Simulation summary

formula, symmetry, system, theory, ΔE_f [eV atom⁻¹], experimental value
Be2GeSiP4, I-4, -, r²SCAN+rVV10, -0.4, -
antiperovskite Sr3SnO, -, -, r2SCAN meta-GGA, -1.7, -
PbZrO3, Amm2, -, HSE06 hybrid DFT, -2.5, -
Ta31Bi, Fm-3m, no spin, r2SCAN meta-GGA, 0.0, -
FeP4, C2221, -, r²SCAN+rVV10, -0.3, -
LaHf3N4, R-3m, -, r2SCAN meta-GGA, -1.9, -
Y2Zr2O7, Fd-3m, -, r²SCAN+rVV10, -3.8, "Y2Zr2O7 (Fm-3m): formation enthalpy = -985.18 kcal/mol, or -3.8838 eV/atom (298 K)"
Y3C, C2/m, -, optB86b-vdW, -0.2, -
α-Sr2V2O7, -, -, r2SCAN meta-GGA, -3.0, -
BaP3, C2/m, -, r2SCAN meta-GGA, -0.8, -
Cu9Al27SbAs17Se18, Pmm2, -, r²SCANh, -0.7, -
TaNb8, I4/mmm, -, DFT (PBEsol), 0.0, -
Co4Al3Sn, R-3m, -, r2SCAN meta-GGA, -0.3, -
Cu8Sn, I4/mmm, -, DFT (PBEsol), 0.0, -
Ni27CdSi26, Pm-3m, -, r2SCAN meta-GGA, -0.2, -
BaZn2O3, Immm, -, r2SCAN meta-GGA, -2.0, -